| formula | symmetry | system | method | remark | static dielectric constant ε0 |
|---|---|---|---|---|---|
| Cu2 O2 Sr1 | I41/amd | +1.6% uniaxial deformation along [110] | r2SCAN | - | 14 |
| RbPtO6Cl | P312 | +0.5% uniaxial strain along [0001] | r2SCAN | - | 8 |
| Ba1 Mg1 O6 Pt2 | Amm2 | - | r2SCAN | - | 16 |
| Au1 Cd1 Na1 S2 Se2 Si1 | P1 | - | PBEsol | - | 10 |
| BaLuCuSe3 | Cmcm | - | PBEsol | doubtful | 16 |
| Al3 As4 Ga1 In2 P2 | Cm | - | PBEsol | doubtful | 14 |
| zinc-blende beryllium monosulfide | F-43m | external pressure of 1.5 GPa | PBEsol | - | 7 |
| Na1 Pt2 S3 | R-3m | - | PBEsol | doubtful | 14 |